Formula	Space group	System	Method	Remark	Largest on-site spin moment [μB]
clinopyroxene CaMnSi<sub>2</sub>O<sub>6</sub>	-	-	PBEsol+U	not the ground state	4.652
LaTaO4	Cmc21	Pd substituting for Ta, 25% Pd	SOGGA	doubtful: the cells may be in different spin or electronic states, so their differences needn't come from the stated change	0.461
beta-nickel oxalate	-	-	PBEsol	not the ground state	1.605
CaPb<sub>2</sub>O<sub>2</sub>Cl<sub>2</sub>	-	Sb<sub>Pb</sub> defect in a sheet, 1 in 10	HSE06	doubtful	0.134
ilmenite CoMnO<sub>3</sub>	-	-	HLE16	-	3.714
CuMoO4	Cmcm	(110) surface, 9.6 Å film	HSE06	doubtful: differences from other cells or methods may come from unequal k-meshes, smearings or other settings	0.697
cubic Ba<sub>2</sub>MgRuO<sub>6</sub>	Fm-3m, cubic	-	HSE06	not the ground state	1.276
rhombohedral MgLa<sub>2</sub>MoO<sub>6</sub>	R-3, rhombohedral	V<sub>O</sub><sup>0</sup> defect, 30-atom cell	r²SCAN	doubtful	1.798